Calculated properties

DFT (PBE) run on Al3N2As (P3m1), on the lattice of Al3N2P finished: mean distance to the closest neighbouring atom = 1.968 Å, mean As-site bond distance (CN = 4) = 2.344 Å
DFT (PBEsol) run on HfTiO₄ (P2₁/m), +3.6% [010] uniaxial strain, lateral dimensions fixed finished: mean distance to the closest neighbouring atom = 1.968 Å, d_min(Hf–first shell) = 2.041 Å, longest Hf–neighbour distance in the first coordination sphere = 2.313 Å
rev-vdW-DF2 run on GeSb₂S₄, 2D sheet, +1% in-plane biaxial strain finished: mean distance to the closest neighbouring atom = 2.664 Å, geometric thickness (center to center of the outermost atoms) = 9.938 Å, d_min(Ge–first shell) = 2.521 Å, longest Ge–neighbour distance in the first coordination sphere = 2.521 Å
DFT (PBE) run on Al₂TeSe, 2D sheet, using the Ga₂TeSe cell parameters finished: mean distance to the closest neighbouring atom = 2.579 Å, geometric thickness (center to center of the outermost atoms) = 4.993 Å, mean Al-site bond distance (CN = 4) = 2.594 Å
DFT (PBE) run on Ag₃Cl₂Br (P6̄m2), using the Na₃Cl₂Br cell parameters finished: mean distance to the closest neighbouring atom = 2.895 Å, mean Ag-site bond distance (CN = 6) = 2.917 Å
DFT (PBEsol) run on Ge₂SSe, 2D sheet, +2% in-plane biaxial strain finished: mean distance to the closest neighbouring atom = 2.437 Å, geometric thickness (center to center of the outermost atoms) = 2.476 Å, d_min(Ge–first shell) = 2.366 Å, longest Ge–neighbour distance in the first coordination sphere = 2.655 Å
DFT (PBEsol) run on Li₂NbVO₆ (R3), using the Li₂NbBiO₆ cell parameters finished: mean distance to the closest neighbouring atom = 1.881 Å, mean V-site bond distance (CN = 6) = 1.957 Å
DFT (PBEsol) run on CuAu-I-type Ga₂AsSb, using the Al₂AsSb cell parameters finished: mean distance to the closest neighbouring atom = 2.538 Å, mean Ga-site bond distance (CN = 4) = 2.568 Å
DFT (PBEsol) run on InGaSe₂ (I222), +1% [010] uniaxial strain, lateral dimensions fixed finished: mean distance to the closest neighbouring atom = 2.663 Å, d_min(Ga–first shell) = 2.445 Å, longest Ga–neighbour distance in the first coordination sphere = 3.379 Å
DFT (PBEsol) run on Ni₄GeSi₃ (R3), [112̄0], [0001] shear strain component = +2.4% finished: mean distance to the closest neighbouring atom = 2.355 Å, d_min(Si–first shell) = 2.330 Å, longest Si–neighbour distance in the first coordination sphere = 2.868 Å
DFT (PBEsol) run on Ge, sheet finished: mean distance to the closest neighbouring atom = 2.331 Å, geometric thickness (center to center of the outermost atoms) = 0.000 Å, lattice constant a = 4.038 Å, mean Ge-site bond distance (CN = 3) = 2.331 Å
DFT-LDA run on Cr₃MnSi₄ (R3), +1.6% (0001) biaxial strain, out-of-plane dimension fixed finished: mean distance to the closest neighbouring atom = 2.286 Å, d_min(Cr–first shell) = 2.305 Å, longest Cr–neighbour distance in the first coordination sphere = 2.807 Å
DFT (PBE) run on Zr₂SbSi₃ (C2/m), using the Zr₂GeSi₃ cell parameters finished: mean distance to the closest neighbouring atom = 2.542 Å, mean Sb-site bond distance (CN = 8) = 2.842 Å
DFT (PBEsol) run on CrFeBr4, sheet (remark: not the ground state) finished: mean distance to the closest neighbouring atom = 2.560 Å, geometric thickness (center to center of the outermost atoms) = 2.967 Å, lattice constant a = 3.670 Å, lattice parameter b = 6.335 Å, mean Cr-site bond distance (CN = 6) = 2.566 Å
DFT (PBEsol) run on PdAs₂ (C2/c), using the PdP₂ cell parameters finished: mean distance to the closest neighbouring atom = 2.291 Å, mean As-site bond distance (CN = 4) = 2.319 Å
DFT (PBE) run on WCrO₆ (P4mm), using the WMoO₆ cell parameters (remark: doubtful) finished: mean distance to the closest neighbouring atom = 1.758 Å, mean Cr-site bond distance (CN = 5) = 1.799 Å
DFT (PBEsol) run on In₂GaP₃ (P3m1), [11̄00], [112̄0] shear strain component = +1.2% finished: mean distance to the closest neighbouring atom = 2.444 Å, d_min(Ga–first shell) = 2.350 Å, longest Ga–neighbour distance in the first coordination sphere = 2.451 Å
r2SCAN meta-GGA run on Mg₂NiCd₂Zn (F222), +2% [100] uniaxial strain, lateral dimensions fixed finished: mean distance to the closest neighbouring atom = 2.649 Å, d_min(Cd–first shell) = 2.706 Å, longest Cd–neighbour distance in the first coordination sphere = 3.564 Å
DFT (PBEsol) run on CsCl-type RuAl, +2.4% (001) biaxial strain, out-of-plane dimension fixed finished: mean distance to the closest neighbouring atom = 2.619 Å, d_min(Al–first shell) = 2.619 Å, longest Al–neighbour distance in the first coordination sphere = 2.619 Å
PBE+D3(BJ) run on TiZrSe₃Te (P2₁/m), using the HfZrSe₃Te cell parameters finished: mean distance to the closest neighbouring atom = 2.649 Å, mean Ti-site bond distance (CN = 6) = 2.688 Å
r2SCAN meta-GGA run on GeTiO₄ (P6₃mc), using the GeSiO₄ cell parameters finished: mean distance to the closest neighbouring atom = 1.638 Å, mean Ti-site bond distance (CN = 4) = 1.686 Å
DFT (PBE) run on ScAlN₂ (P4/mmm), +3% (100) biaxial strain, out-of-plane dimension fixed finished: mean distance to the closest neighbouring atom = 2.197 Å, d_min(Al–first shell) = 2.197 Å, longest Al–neighbour distance in the first coordination sphere = 2.239 Å
DFT (PBE) run on HgZn (R3̄m) finished: mean distance to the closest neighbouring atom = 2.862 Å
PBE+D3(BJ) run on CuSbSe₂ (Pnma), using the CuSbS₂ cell parameters finished: mean distance to the closest neighbouring atom = 2.374 Å, mean radius of the first coordination shell around the selenium site = 2.366 Å